Simulation summary

Within DD-r²SCAN, a nearest-neighbor Al_Ge–P_Ge pair in alpha-quartz germania (energetically preferred configuration in each charge state) (remark: not checked against measurements) is found to have a relaxation volume (charge 0) of -5.0 Å³, a slope of the formation energy with tensile biaxial strain in the (001) plane (charge 0) of 8 meV/%, a slope of the formation energy with tensile strain under uniaxial stress along [100] (charge 0, minimum over orientations) of -14 meV/% and a slope of the formation energy with tensile strain under uniaxial stress along [100] (charge 0, maximum over orientations) of 19 meV/%.
Pd on Zn's site in wurtzite ZnO (P63mc) (in its lowest form at each charge) was studied in HSE (remark: not checked against measurements), where its relaxation volume (charge 0) equals 5.3 Å³, its slope of the formation energy with tensile biaxial strain in the (001) plane (charge 0) equals -87 meV/%, its slope of the formation energy with tensile strain under uniaxial stress along [100] (charge 0, minimum over orientations) equals -55 meV/% and its slope of the formation energy with tensile strain under uniaxial stress along [100] (charge 0, maximum over orientations) equals -9 meV/%.
Within r²SCAN, one N atom captured by the Ti monovacancy in RuTi intermetallic (Pm-3m) (1 Ru and 4 Ti around N, after a single Ru atom has migrated from its regular site to one normally occupied by Ti) (remark: rough, from a coarse k-mesh) is found to have a relaxation volume of -2.1 Å³.
Within HSE, the point defect Ar_i in zinc-blende gallium arsenide (F-43m) (in the lowest-lying minimum on its diffusion path) (remark: the same calculation in r2SCAN missed its lab check) is found to have a relaxation volume (charge 0) of 27.9 Å³.
Within r²SCAN, a nearest-neighbor Sb_Si–V_Si pair in 3C-silicon carbide (F-43m) (in the lowest-lying minimum on its diffusion path) (remark: not checked against measurements) is found to have a relaxation volume (charge 0) of -0.9 Å³.
Within RPBE, the point defect Pd_Zr in cubic zirconium nitride (remark: not checked against measurements) is found to have a relaxation volume of 3.1 Å³, a slope of the formation energy with tensile biaxial strain in the (001) plane (minimum over orientations) of -90 meV/%, a slope of the formation energy with tensile biaxial strain in the (001) plane (maximum over orientations) of -62 meV/%, a slope of the formation energy with tensile strain under uniaxial stress along [100] (minimum over orientations) of -37 meV/% and a slope of the formation energy with tensile strain under uniaxial stress along [100] (maximum over orientations) of -14 meV/%.
B_i migration in dinickel silicide (Pnma) (at the highest-energy saddle point for 3D diffusion, B coordinated by 5 Ni and 2 Si) was studied in r²SCAN (remark: rough, from a coarse k-mesh), where its relaxation volume equals 11.9 Å³.
Within DD-r²SCAN, a nearest-neighbor V_Ga–V_Sb pair in zinc-blende gallium antimonide (energetically preferred configuration in each charge state) (remark: not checked against measurements) is found to have a relaxation volume (charge 0) of 0.1 Å³, a slope of the formation energy with tensile biaxial strain in the (001) plane (charge 0) of 0 meV/%, a slope of the formation energy with tensile strain under uniaxial stress along [110] (charge 0, minimum over orientations) of -14 meV/% and a slope of the formation energy with tensile strain under uniaxial stress along [110] (charge 0, maximum over orientations) of 13 meV/%.
Sn on C's site next to interstitial H in C (Fd-3m) (in its lowest form at each charge) was studied in r²SCAN (remark: the pair may not be bound), where its relaxation volume (charge -1, Fermi level at the valence band top) equals 22.3 Å³, its relaxation volume (charge -1, Fermi level at the conduction band bottom) equals 21.4 Å³, its slope of the formation energy with tensile biaxial strain in the (001) plane (charge -1, Fermi level at the valence band top, minimum over orientations) equals -1221 meV/%, its slope of the formation energy with tensile biaxial strain in the (001) plane (charge -1, Fermi level at the valence band top, maximum over orientations) equals -918 meV/%, its slope of the formation energy with tensile strain under uniaxial stress along [110] (charge -1, Fermi level at the valence band top, minimum over orientations) equals -739 meV/% and its slope of the formation energy with tensile strain under uniaxial stress along [110] (charge -1, Fermi level at the valence band top, maximum over orientations) equals -445 meV/%.
Ca on La's site next to interstitial H in rhombohedral LaAlO3 (R-3c) (in its lowest form at each charge) was studied in HSEsol (remark: rough, as the host's stress is far from linear; not checked against measurements), where its relaxation volume (charge +1, Fermi level at the valence band top) equals 1.8 Å³ and its relaxation volume (charge +1, Fermi level at the conduction band bottom) equals 0.0 Å³.
A nearest-neighbor N_O–Sr_Hf pair in ordered Hf0.5Zr0.5O2 (Pc) (ordered alloy, ground-state structure in each charge state) was studied in r²SCAN (remark: not checked against measurements), where its relaxation volume (charge +1, Fermi level at the valence band top) equals 15.1 Å³, its relaxation volume (charge +1, Fermi level at the conduction band bottom) equals 17.2 Å³, its slope of the formation energy with tensile biaxial strain in the (001) plane (charge +1, Fermi level at the valence band top) equals -182 meV/% and its slope of the formation energy with tensile strain under uniaxial stress along [100] (charge +1, Fermi level at the valence band top) equals -96 meV/%.
A nearest-neighbor F_O–Y_Zr pair in monoclinic zirconium dioxide (P21/c) (energetically preferred configuration in each charge state) was studied in HSE (remark: not checked against measurements), where its relaxation volume (charge 0) equals 6.3 Å³, its slope of the formation energy with tensile biaxial strain in the (001) plane (charge 0) equals -96 meV/% and its slope of the formation energy with tensile strain under uniaxial stress along [100] (charge 0) equals -41 meV/%.
Within r²SCAN, a nearest-neighbor Al_Mg–V_Mg pair in periclase (magnesium oxide) (energetically preferred configuration in each charge state) (remark: not checked against measurements) is found to have a relaxation volume (charge -1, Fermi level at the valence band top) of -2.4 Å³, a relaxation volume (charge -1, Fermi level at the conduction band bottom) of -12.2 Å³, a slope of the formation energy with tensile biaxial strain in the (001) plane (charge -1, Fermi level at the valence band top, minimum over orientations) of 30 meV/%, a slope of the formation energy with tensile biaxial strain in the (001) plane (charge -1, Fermi level at the valence band top, maximum over orientations) of 45 meV/%, a slope of the formation energy with tensile strain under uniaxial stress along [110] (charge -1, Fermi level at the valence band top, minimum over orientations) of 7 meV/% and a slope of the formation energy with tensile strain under uniaxial stress along [110] (charge -1, Fermi level at the valence band top, maximum over orientations) of 36 meV/%.
Within DD-r²SCAN, a nearest-neighbor Mn_Ga–V_Ga pair in wurtzite gallium nitride (energetically preferred configuration in each charge state) (remark: the spin is unsure; not checked against measurements) is found to have a relaxation volume (charge +1, Fermi level at the valence band top) of 1.4 Å³, a relaxation volume (charge +1, Fermi level at the conduction band bottom) of 7.4 Å³, a slope of the formation energy with tensile biaxial strain in the (001) plane (charge +1, Fermi level at the valence band top) of -74 meV/%, a slope of the formation energy with tensile strain under uniaxial stress along [100] (charge +1, Fermi level at the valence band top, minimum over orientations) of -45 meV/% and a slope of the formation energy with tensile strain under uniaxial stress along [100] (charge +1, Fermi level at the valence band top, maximum over orientations) of -1 meV/%.
Within r²SCAN, a nearest-neighbor Ga_Ge–Li_i pair in alpha-germanium (energetically preferred configuration in each charge state) is found to have a relaxation volume (charge 0) of 7.5 Å³, a slope of the formation energy with tensile biaxial strain in the (001) plane (charge 0) of -44 meV/%, a slope of the formation energy with tensile strain under uniaxial stress along [110] (charge 0, minimum over orientations) of -23 meV/% and a slope of the formation energy with tensile strain under uniaxial stress along [110] (charge 0, maximum over orientations) of -19 meV/%.
A nearest-neighbor Y_Al–Zr_Al pair in wurtzite aluminum nitride (P63mc) (energetically preferred configuration in each charge state) was studied in HSE (remark: not checked against measurements), where its relaxation volume (charge -1, Fermi level at the valence band top) equals 22.7 Å³, its relaxation volume (charge -1, Fermi level at the conduction band bottom) equals 15.7 Å³, its slope of the formation energy with tensile biaxial strain in the (001) plane (charge -1, Fermi level at the valence band top) equals -742 meV/%, its slope of the formation energy with tensile strain under uniaxial stress along [100] (charge -1, Fermi level at the valence band top, minimum over orientations) equals -275 meV/% and its slope of the formation energy with tensile strain under uniaxial stress along [100] (charge -1, Fermi level at the valence band top, maximum over orientations) equals -258 meV/%.
A nearest-neighbor N_Te–V_Te pair in zinc-blende ZnTe (energetically preferred configuration in each charge state) was studied in DD-r²SCAN (remark: not checked against measurements), where its relaxation volume (charge +1, Fermi level at the valence band top) equals -22.4 Å³, its relaxation volume (charge +1, Fermi level at the conduction band bottom) equals -5.5 Å³, its slope of the formation energy with tensile biaxial strain in the (001) plane (charge +1, Fermi level at the valence band top, minimum over orientations) equals 28 meV/%, its slope of the formation energy with tensile biaxial strain in the (001) plane (charge +1, Fermi level at the valence band top, maximum over orientations) equals 83 meV/%, its slope of the formation energy with tensile strain under uniaxial stress along [110] (charge +1, Fermi level at the valence band top, minimum over orientations) equals -7 meV/% and its slope of the formation energy with tensile strain under uniaxial stress along [110] (charge +1, Fermi level at the valence band top, maximum over orientations) equals 45 meV/%.
Within DD-r²SCAN, Cl on O's site next to a vacancy of Al in α-Al2O3 (R-3c) (in its lowest form at each charge) (remark: not checked against measurements) is found to have a relaxation volume (charge -1, Fermi level at the valence band top) of 9.8 Å³ and a relaxation volume (charge -1, Fermi level at the conduction band bottom) of 1.8 Å³.
The point defect S_O in rutile tin dioxide (energetically preferred configuration in each charge state) was studied in r²SCAN (remark: not checked against measurements), where its relaxation volume (charge 0) equals 13.1 Å³, its slope of the formation energy with tensile biaxial strain in the (001) plane (charge 0) equals -204 meV/%, its slope of the formation energy with tensile strain under uniaxial stress along [100] (charge 0, minimum over orientations) equals -66 meV/% and its slope of the formation energy with tensile strain under uniaxial stress along [100] (charge 0, maximum over orientations) equals -16 meV/%.
A nearest-neighbor N_O–N_O pair in cubic yttria (energetically preferred configuration in each charge state) was studied in HSE (remark: depends on the cell's size; an unsure charge correction; not checked against measurements), where its relaxation volume (charge +4, Fermi level at the valence band top) equals 15.7 Å³ and its relaxation volume (charge +4, Fermi level at the conduction band bottom) equals 34.3 Å³.
Al on Si's site next to B on Si's site in HfSiO4 (I41/amd) (in its lowest form at each charge) was studied in DD-r²SCAN (remark: not checked against measurements), where its relaxation volume (charge 0) equals 3.1 Å³, its slope of the formation energy with tensile biaxial strain in the (001) plane (charge 0) equals -2 meV/%, its slope of the formation energy with tensile strain under uniaxial stress along [100] (charge 0, minimum over orientations) equals -62 meV/% and its slope of the formation energy with tensile strain under uniaxial stress along [100] (charge 0, maximum over orientations) equals 61 meV/%.
Ga on Si's site next to interstitial Cr in diamond cubic Si (Fd-3m) (in its lowest form at each charge) was studied in r²SCAN, where its relaxation volume (charge +1, Fermi level at the valence band top) equals 9.7 Å³, its relaxation volume (charge +1, Fermi level at the conduction band bottom) equals 6.8 Å³, its slope of the formation energy with tensile biaxial strain in the (001) plane (charge +1, Fermi level at the valence band top, minimum over orientations) equals -92 meV/%, its slope of the formation energy with tensile biaxial strain in the (001) plane (charge +1, Fermi level at the valence band top, maximum over orientations) equals -38 meV/%, its slope of the formation energy with tensile strain under uniaxial stress along [110] (charge +1, Fermi level at the valence band top, minimum over orientations) equals -50 meV/% and its slope of the formation energy with tensile strain under uniaxial stress along [110] (charge +1, Fermi level at the valence band top, maximum over orientations) equals -2 meV/%.
The point defect Sn_Al in cubic aluminum arsenide (energetically preferred configuration in each charge state) was studied in DD-r²SCAN (remark: not checked against measurements), where its relaxation volume (charge +1, Fermi level at the valence band top) equals 9.4 Å³, its relaxation volume (charge +1, Fermi level at the conduction band bottom) equals 6.5 Å³, its slope of the formation energy with tensile biaxial strain in the (001) plane (charge +1, Fermi level at the valence band top) equals -48 meV/% and its slope of the formation energy with tensile strain under uniaxial stress along [110] (charge +1, Fermi level at the valence band top) equals -24 meV/%.
A nearest-neighbor Be_In–Mg_In pair in zinc-blende indium phosphide (F-43m) (energetically preferred configuration in each charge state) was studied in HSE (remark: the pair may not be bound), where its relaxation volume (charge -2, Fermi level at the valence band top) equals -27.3 Å³, its relaxation volume (charge -2, Fermi level at the conduction band bottom) equals -55.7 Å³, its slope of the formation energy with tensile biaxial strain in the (001) plane (charge -2, Fermi level at the valence band top, minimum over orientations) equals 103 meV/%, its slope of the formation energy with tensile biaxial strain in the (001) plane (charge -2, Fermi level at the valence band top, maximum over orientations) equals 113 meV/%, its slope of the formation energy with tensile strain under uniaxial stress along [110] (charge -2, Fermi level at the valence band top, minimum over orientations) equals 49 meV/% and its slope of the formation energy with tensile strain under uniaxial stress along [110] (charge -2, Fermi level at the valence band top, maximum over orientations) equals 56 meV/%.